DFT results

Task: estimate the r²SCAN+D3(BJ)-ATM result for In3GaO6 (R-3) (R-3 order with 12% unlike pairs).
Answer: total energy with respect to the R3-ordered phase 9.511 meV atom⁻¹

Q: What does PBEsol give for Al$_{3}$GaO$_{6}$ (R$\bar{3}$) (R$\bar{3}$ ordering, 50% unlike pairs)?
A: The total energy with respect to the R3-ordered phase is 3.130 meV atom⁻¹.